First-principles data

Nb replacing Ta (Nb(Ta)) in WTaS4 [P-6m2] (+1% (0001) epitaxial strain, dopant fraction 1/4) was studied in PBE+D3(BJ), where its lattice constant a equals 3.260 angstrom, its c-axis lattice parameter equals 11.99 angstrom, its ⟨dNN⟩ (dopant site, 6-fold coordination) equals 2.459 angstrom and its relative change in mean atomic volume equals -0.087 %.

P replacing Se (P(Se)) in Zn3SSeTe [P3m1] (1 in every 4 substituted) was studied in PBE, where its lattice constant a equals 4.053 angstrom, its c-axis lattice parameter equals 10.13 angstrom, its ⟨dNN⟩ (dopant site, 4-fold coordination) equals 2.312 angstrom and its relative change in mean atomic volume equals -1.289 %.